Simulation summary

When MgLa2O4 [Imma] is calculated with DFT-HSE06, the E_form is -3.1 eV per atom.

We ran DFT-HSE06 on As2PbRb2 [Ibam, no. 72] and found that its E_form is -0.3 eV per atom.